First-principles data

* tetragonal Y2VBiO8 (space group I-4m2, tetragonal): DD-RSH-CAM theoretical Eg 4.81 eV